amorphous As21Ge15Se15Te49
functional: r2SCAN+rVV10
remark: a learned potential made the glass
isochoric specific heat capacity from harmonic phonons at 500 K: 0.244 kJ/(kg K)
isochoric specific heat capacity from harmonic phonons at 600 K: 0.245 kJ/(kg K)

amorphous Co91Nb7Zr2
functional: r2SCAN meta-GGA
remark: a learned potential made the glass
isochoric specific heat capacity from harmonic phonons at 100 K: 0.227 kJ/(kg K)
isochoric specific heat capacity from harmonic phonons at 150 K: 0.303 kJ/(kg K)
isochoric specific heat capacity from harmonic phonons at 200 K: 0.341 kJ/(kg K)
isochoric specific heat capacity from harmonic phonons at 250 K: 0.361 kJ/(kg K)
isochoric specific heat capacity from harmonic phonons at 300 K: 0.373 kJ/(kg K)
isochoric specific heat capacity from harmonic phonons at 400 K: 0.385 kJ/(kg K)

amorphous Si0.53Ca0.47OxNy (N/(N+O) = 0.16)
functional: r2SCAN+rVV10
remark: a learned potential made the glass
isochoric specific heat capacity from harmonic phonons at 500 K: 0.899 kJ/(kg K)
isochoric specific heat capacity from harmonic phonons at 600 K: 0.944 kJ/(kg K)

amorphous Fe74B13Co7Nb6
functional: r2SCAN meta-GGA
remark: a learned potential made the glass
isochoric specific heat capacity from harmonic phonons at 500 K: 0.453 kJ/(kg K)
isochoric specific heat capacity from harmonic phonons at 600 K: 0.460 kJ/(kg K)

amorphous Si87Ca13 oxynitride with 43% N
functional: r2SCAN+rVV10
remark: a learned potential made the glass
isochoric specific heat capacity from harmonic phonons at 100 K: 0.223 kJ/(kg K)
isochoric specific heat capacity from harmonic phonons at 150 K: 0.372 kJ/(kg K)
isochoric specific heat capacity from harmonic phonons at 200 K: 0.503 kJ/(kg K)
isochoric specific heat capacity from harmonic phonons at 250 K: 0.615 kJ/(kg K)
isochoric specific heat capacity from harmonic phonons at 300 K: 0.708 kJ/(kg K)
isochoric specific heat capacity from harmonic phonons at 400 K: 0.849 kJ/(kg K)

amorphous Co37Fe44Nb12Si7
functional: r2SCAN meta-GGA
remark: a learned potential made the glass; some cells are partly ordered
isochoric specific heat capacity from harmonic phonons at 100 K: 0.227 kJ/(kg K)
isochoric specific heat capacity from harmonic phonons at 150 K: 0.307 kJ/(kg K)
isochoric specific heat capacity from harmonic phonons at 200 K: 0.348 kJ/(kg K)
isochoric specific heat capacity from harmonic phonons at 250 K: 0.371 kJ/(kg K)
isochoric specific heat capacity from harmonic phonons at 300 K: 0.384 kJ/(kg K)
isochoric specific heat capacity from harmonic phonons at 400 K: 0.399 kJ/(kg K)

amorphous As29Se53Te18
functional: r2SCAN+rVV10
remark: a learned potential made the glass
isochoric specific heat capacity from harmonic phonons at 100 K: 0.212 kJ/(kg K)
isochoric specific heat capacity from harmonic phonons at 150 K: 0.246 kJ/(kg K)
isochoric specific heat capacity from harmonic phonons at 200 K: 0.263 kJ/(kg K)
isochoric specific heat capacity from harmonic phonons at 250 K: 0.271 kJ/(kg K)
isochoric specific heat capacity from harmonic phonons at 300 K: 0.276 kJ/(kg K)
isochoric specific heat capacity from harmonic phonons at 400 K: 0.281 kJ/(kg K)

amorphous HfO2-Al2O3-SiO2 (20.1 mol% SiO2 and 18.3 mol% Al2O3, balance HfO2)
functional: r2SCAN+rVV10
remark: a learned potential made the glass
isochoric specific heat capacity from harmonic phonons at 100 K: 0.137 kJ/(kg K)
isochoric specific heat capacity from harmonic phonons at 150 K: 0.213 kJ/(kg K)
isochoric specific heat capacity from harmonic phonons at 200 K: 0.276 kJ/(kg K)
isochoric specific heat capacity from harmonic phonons at 250 K: 0.326 kJ/(kg K)
isochoric specific heat capacity from harmonic phonons at 300 K: 0.364 kJ/(kg K)
isochoric specific heat capacity from harmonic phonons at 400 K: 0.417 kJ/(kg K)

amorphous B26Ta24W50
functional: r2SCAN meta-GGA
remark: a learned potential made the glass
isochoric specific heat capacity from harmonic phonons at 500 K: 0.170 kJ/(kg K)
isochoric specific heat capacity from harmonic phonons at 600 K: 0.173 kJ/(kg K)

amorphous SnO2-Al2O3-ZnO (25 mol% ZnO and 13.6 mol% Al2O3, balance SnO2)
functional: r2SCAN+rVV10
remark: a learned potential made the glass
isochoric specific heat capacity from harmonic phonons at 500 K: 0.525 kJ/(kg K)
isochoric specific heat capacity from harmonic phonons at 600 K: 0.545 kJ/(kg K)

amorphous Ge5Se63Te32
functional: r2SCAN+rVV10
remark: a learned potential made the glass
isochoric specific heat capacity from harmonic phonons at 500 K: 0.261 kJ/(kg K)
isochoric specific heat capacity from harmonic phonons at 600 K: 0.262 kJ/(kg K)

amorphous B15Fe67P18
functional: r2SCAN meta-GGA
remark: a learned potential made the glass
isochoric specific heat capacity from harmonic phonons at 100 K: 0.239 kJ/(kg K)
isochoric specific heat capacity from harmonic phonons at 150 K: 0.346 kJ/(kg K)
isochoric specific heat capacity from harmonic phonons at 200 K: 0.411 kJ/(kg K)
isochoric specific heat capacity from harmonic phonons at 250 K: 0.452 kJ/(kg K)
isochoric specific heat capacity from harmonic phonons at 300 K: 0.479 kJ/(kg K)
isochoric specific heat capacity from harmonic phonons at 400 K: 0.511 kJ/(kg K)

amorphous Al0.8Mg0.2OxNy (N/(N+O) = 0.09)
functional: r2SCAN+rVV10
remark: a learned potential made the glass
isochoric specific heat capacity from harmonic phonons at 100 K: 0.237 kJ/(kg K)
isochoric specific heat capacity from harmonic phonons at 150 K: 0.415 kJ/(kg K)
isochoric specific heat capacity from harmonic phonons at 200 K: 0.572 kJ/(kg K)
isochoric specific heat capacity from harmonic phonons at 250 K: 0.700 kJ/(kg K)
isochoric specific heat capacity from harmonic phonons at 300 K: 0.802 kJ/(kg K)
isochoric specific heat capacity from harmonic phonons at 400 K: 0.941 kJ/(kg K)

amorphous Si0.86N0.14 (density 2.344 g/cm³)
functional: r2SCAN+rVV10
remark: a learned potential made the glass
isochoric specific heat capacity from harmonic phonons at 500 K: 0.854 kJ/(kg K)
isochoric specific heat capacity from harmonic phonons at 600 K: 0.882 kJ/(kg K)

amorphous La52Al48 oxynitride with 18% N
functional: r2SCAN+rVV10
remark: a learned potential made the glass
isochoric specific heat capacity from harmonic phonons at 500 K: 0.492 kJ/(kg K)
isochoric specific heat capacity from harmonic phonons at 600 K: 0.509 kJ/(kg K)

amorphous SnO2-In2O3-WO3 (25.8 mol% In2O3 and 10.1 mol% WO3, balance SnO2)
functional: r2SCAN+rVV10
remark: a learned potential made the glass
isochoric specific heat capacity from harmonic phonons at 500 K: 0.421 kJ/(kg K)
isochoric specific heat capacity from harmonic phonons at 600 K: 0.435 kJ/(kg K)